Simulation summary

At the PET-OMat-S (machine-learned potential) level, zinc-blende silicon carbide(110) (9.2 Å film, hydrogen-capped) shows an excess energy per unit surface area vs. the bulk and free H$_{2}$ molecules of -0.202 J m-2. According to DFT-PBEsol, ordered Sn$_{0.5}$Ge$_{0.25}$Si$_{0.25}$(11-20) [P3m1] (6.4 Å film, hydrogen-capped) has an excess energy per unit surface area vs. the bulk and free H$_{2}$ molecules of 0.092 J m-2. According to DFT-PBE, the (10-10) surface of SnC [P63mc] (12.3 Å film, hydrogen-capped) (remark: doubtful: it includes the strain energy of another functional's geometry) has an excess energy per unit surface area vs. the bulk and free H$_{2}$ molecules of -0.186 J m-2. At the PET-MAD-S 1.6 (machine-learned potential) level, silicon(111) (15.8 Å film, hydrogen-capped) shows an excess energy per unit surface area vs. the bulk and free H$_{2}$ molecules of 0.206 J m-2. At the DFT-PBE level, bct carbon(101) [I4/mmm] (6.5 Å film, hydrogen-capped) (remark: doubtful: it includes the strain energy of another functional's geometry) shows an excess energy per unit surface area vs. the bulk and free H$_{2}$ molecules of -0.664 J m-2. At the DFT-PBEsol level, ordered Si$_{0.5}$Sn$_{0.5}$(10-11) [R-3m] (14.3 Å film, hydrogen-capped) shows an excess energy per unit surface area vs. the bulk and free H$_{2}$ molecules of 0.203 J m-2. According to DFT-PBE, the (100) surface of Si3CGe2 [I-4m2] (5.5 Å film, hydrogen-capped) (remark: doubtful: it includes the strain energy of another functional's geometry) has an excess energy per unit surface area vs. the bulk and free H$_{2}$ molecules of -0.274 J m-2. At the DFT (LDA) level, ordered Si$_{0.5}$Ge$_{0.5}$(001) [C2/c] (7.2 Å film, hydrogen-capped) (remark: doubtful: it includes the strain energy of another functional's geometry) shows an excess energy per unit surface area vs. the bulk and free H$_{2}$ molecules of -0.055 J m-2. According to DFT-PBE, ordered Sn$_{0.25}$Ge$_{0.75}$(11-20) [R3m] (4.2 Å film, hydrogen-capped) has an excess energy per unit surface area vs. the bulk and free H$_{2}$ molecules of 0.316 J m-2. According to DFT-PBEsol, the (11-20) surface of Si3Ge2Sn [P3m1] (8.1 Å film, hydrogen-capped) has an excess energy per unit surface area vs. the bulk and free H$_{2}$ molecules of 0.206 J m-2. According to PET-MAD-S 1.6 (machine-learned potential), the (010) surface of SnSiGe [Cm] (8.4 Å film, hydrogen-capped) has an excess energy per unit surface area vs. the bulk and free H$_{2}$ molecules of 0.378 J m-2. At the DFT-PBEsol level, Ge$_{3}$SiSn$_{2}$(010) [Cm] (6.3 Å film, hydrogen-capped) shows an excess energy per unit surface area vs. the bulk and free H$_{2}$ molecules of 0.354 J m-2. At the DFT-PBEsol level, the (11-20) surface of Si2GeSn [P3m1] (6.2 Å film, hydrogen-capped) (remark: doubtful: it includes the strain energy of another functional's geometry) shows an excess energy per unit surface area vs. the bulk and free H$_{2}$ molecules of 0.220 J m-2. At the DFT-PBEsol level, ordered Sn$_{0.5}$Ge$_{0.5}$(10-10) [P-3m1] (11.1 Å film, hydrogen-capped) shows an excess energy per unit surface area vs. the bulk and free H$_{2}$ molecules of 0.217 J m-2. At the DFT-PBEsol level, Ge$_{3}$Si$_{2}$Sn(010) [Imm2] (6.1 Å film, hydrogen-capped) shows an excess energy per unit surface area vs. the bulk and free H$_{2}$ molecules of 0.265 J m-2. At the DFT-PBE level, R8 germanium(10-10) [R-3] (3.6 Å film, hydrogen-capped) shows an excess energy per unit surface area vs. the bulk and free H$_{2}$ molecules of 0.236 J m-2. According to PET-OMat-S (machine-learned potential), the (11-20) face of SnGe$_{2}$ (tin germanide) [P-3m1] (6.4 Å film, hydrogen-capped) has an excess energy per unit surface area vs. the bulk and free H$_{2}$ molecules of 0.275 J m-2. At the DFT-r2SCAN level, ordered Ge$_{0.25}$Si$_{0.75}$(001) [P2/m] (13.4 Å film, hydrogen-capped) (remark: doubtful: it includes the strain energy of another functional's geometry) shows an excess energy per unit surface area vs. the bulk and free H$_{2}$ molecules of 0.246 J m-2. At the DFT-PBEsol level, GeSi$_{5}$(010) [Imm2] (17.4 Å film, hydrogen-capped) shows an excess energy per unit surface area vs. the bulk and free H$_{2}$ molecules of 0.182 J m-2. According to revPBE, the (100) surface of Ge2Si [Imma] (7.9 Å film, hydrogen-capped) (remark: doubtful: it includes the strain energy of another functional's geometry) has an excess energy per unit surface area vs. the bulk and free H$_{2}$ molecules of 0.295 J m-2. According to SevenNet-0 (machine-learned potential), ordered Sn$_{0.25}$Si$_{0.75}$(11-20) [P3m1] (4.1 Å film, hydrogen-capped) has an excess energy per unit surface area vs. the bulk and free H$_{2}$ molecules of 0.049 J m-2. According to DFT-PBE, ordered Sn$_{0.25}$Si$_{0.25}$Ge$_{0.5}$(11-20) [R3m] (6.3 Å film, hydrogen-capped) has an excess energy per unit surface area vs. the bulk and free H$_{2}$ molecules of 0.247 J m-2.